Crystal & Symmetry & System & Method & Calculated energy gap [eV] & measured \\
\hline
Pb$_{3}$SO$_{4}$I$_{2}$ & No. 38 & - & r2SCAN & 1.5 & - \\
chalcopyrite ZnSnAs$_{2}$ & - & under biaxial strain of +0.5% in the (001) plane & GW (G0W0@HSE06) & 0.7 & unstrained ZnSnAs2 (I-42d): band gap = 0.67 eV \\